| crystal | space group | case | method | remark | result |
|---|---|---|---|---|---|
| ZrTiAg | I4mm | +2% uniaxial strain along [100] | r2SCAN meta-GGA | - | lowest zone-centre optic mode frequency (negative when imaginary) 122.5 1/cm |
| InO12Sc6Y | R-3, #148 | - | LMBJ | - | conduction-band effective mass 2.57 m₀ |
| ordered K0.75Rb0.25Br | Cmmm, #65 | - | PET-MAD-S 1.6+D3(BJ) (machine-learned potential) | - | lowest zone-centre optic mode frequency (negative when imaginary) 37.26 1/cm |
| AgAuCuIn2 | P3m1, #156 | - | MACE-MPA-0 (machine-learned potential) | without LO-TO splitting | ω_max(Γ) 162 1/cm |
| Ag2Mn | P4/nmm, #129 | - | r2SCAN meta-GGA | not the ground state | elastic Debye temperature θ_D 252.5 K |
| ordered Na0.4K0.6Br | C2/m, #12 | - | r2SCAN meta-GGA | - | heat of formation -1.99 eV atom⁻¹ |
| ordered Mg0.5Hg0.5GeTe2 | P2/m, #10 | with the lattice vectors of MgSn2HgTe4 | DFT (PBEsol) | - | electronic density of states near the Fermi level (within about 0.2 eV) 0.278 states/eV per atom |
| LiRh2Zr | P4/mmm, #123 | +1.2% [110]/[001] shear strain | DFT (PBEsol) | - | calculated band-gap energy 0.00 eV |
| ZnSnSb2 | I-42d | +3.6% biaxial strain in the (001) plane | r2SCAN meta-GGA | - | relative change in the (001) interplanar spacing -3.495 % |
| tricopper arsenide | Pm-3m, #221 | - | DFT (PBEsol) | - | highest phonon frequency at q = 0 for the cell used in the calculation 346.5 1/cm |
| Ag2MgSe3SnTe | Cm, #8 | - | r2SCAN meta-GGA | - | lowest zone-centre optic mode frequency (negative when imaginary) 33.12 1/cm |
| La2Rh2AlSi | P4mm | - | HISS | - | calculated band-gap energy 0.00 eV |
| AgCaTe3Y | Cmcm, #63 | - | PET-OMAD-S+D3(BJ) (machine-learned potential) | - | lowest zone-centre optic mode frequency (negative when imaginary) 39.59 1/cm |
| Al7La2Mg | P-4m2, #115 | - | HSE06 hybrid DFT | - | electronic density of states near the Fermi level (within about 0.2 eV) 0.461 states/eV per atom |
| Sc6Si2SnTe3 | C2/m, #12 | - | PET-OMAD-S (machine-learned potential) | - | speed of sound (shear waves, polycrystal) 2.870 km s⁻¹; elastic Debye temperature θ_D 333.4 K |
| AsB4N2P | P3m1, #156 | P = 12 GPa | HSE06 hybrid DFT | - | electronic density of states near the Fermi level (within about 0.2 eV) 0.016 states/eV per atom |
| Cs2MoOBr5 | I4mm | on the lattice of Cs2MoOCl5 | HSE06 hybrid DFT | - | magnetization M 0.11 Bohr magnetons per atom |
| Hf2NZr | Cmmm, #65 | +2.4% uniaxial deformation along [010] | DFT (PBEsol) | - | mean atomic volume 17.4 Å³ per atom |
| V4CoZn | P4/mmm | - | DFT (PBEsol) | - | mean atomic volume 12.5 Å³ per atom |
| ordered In0.2Ga0.8As | Imm2, #44 | - | r2SCAN meta-GGA | - | mean atomic volume 23.8 Å³ per atom |
| Lu2In3Ga3N8 | P3m1 | - | DFT (PBEsol) | doubtful | low-frequency dielectric constant 12.8 |
| IrLiSe2 | P-3m1, #164 | - | HSE06 hybrid DFT | - | calculated lowest direct bandgap 1.809 eV |
| NiAg3 | P4/mmm | - | WC | - | mean atomic volume 15.0 Å³ per atom |
| HfN3TaTi | I4mm, #107 | - | r2SCAN meta-GGA | - | calculated band-gap energy 0.00 eV |
| Cu2GeS2Te | Imm2, #44 | -2% uniaxial deformation along [010] | mBJ | - | calculated lowest direct bandgap 0.740 eV |
| Ge2MgPdSr | I-4m2, #119 | - | TM | - | mean atomic volume 20.3 Å³ per atom |
| SnGe | C2/m | at 4 GPa | HSE06 hybrid DFT | - | mean atomic volume 26.9 Å³ per atom |
| HfHgO3 | R-3c, #167 | - | vdW-DF2 | - | bulk modulus B_0 159 GPa |
| MoO4Sn | P2_13, #198 | +3% biaxial strain parallel to (001), zero out-of-plane strain | DFT-LDA | - | calculated band-gap energy 3.05 eV |
| Pd8TiV | P4/m, #83 | - | DFT (PBEsol) | - | magnetization M 0.02 Bohr magnetons per atom |
| AsBr6Li2Tl | R-3, #148 | - | MACE-MPA-0 (machine-learned potential) | - | lowest zone-centre optic mode frequency (negative when imaginary) 21.87 1/cm |
| InPd5 | R32, #155 | - | r2SCAN meta-GGA | without LO-TO splitting | ω_max(Γ) 202 1/cm |